First-principles data

The (01-15) surface of Ti3ON in R-3 was studied in r²SCAN, where its surface energy equals 2.2 J/m2. Within r²SCAN, the (102) surface plane of CsBaBi in P4/nmm, #129 is found to have a surface energy of 0.3 J/m2. The (101) surface plane of BiGa2O4 in I41/amd, #141 was studied in r²SCAN, where its surface energy equals 0.8 J/m2. Within r²SCAN, the (110) surface plane of V2Mn5Co2Al3 in Immm, #71 is found to have a surface energy of 2.2 J/m2.